r²SCAN run on AgP2O6 [Cmcm] finished: m*h,b = 0.90 m_0, a-axis hole mass mh,a = 2.5 m_0
r2SCAN+U run on TiV3O9 [Cc] finished: elastic stiffness constant C46 = 1.1 GPa
r2SCAN+rVV10 shifted to the HSE06 gap run on K3Ce3PaS8 [R-3m] finished: real part of the refractive index at 589 nm with the electric field perpendicular to c = 2.52, RI at 589 nm (along c) = 2.06
r²SCAN run on Nb3Ni6Al2 [Im-3m] finished: volume = 13.0 A^3/atom